Calculated properties

According to RPBE, Ti diffusion along the bcc W Σ3[1-10](111) STGB (remark: the same calculation in r2SCAN missed its lab check) has a migration barrier of the pair of substitutional Ti and a vacancy on W sites (along [1-10]) of 1.80 eV, a migration barrier of the pair of substitutional Ti and a vacancy on W sites (along [11-2]) of 1.80 eV, a migration barrier of the Ti interstitial or interstitialcy (along [1-10]) of 1.47 eV and a migration barrier of the Ti interstitial or interstitialcy (along [11-2]) of 1.47 eV.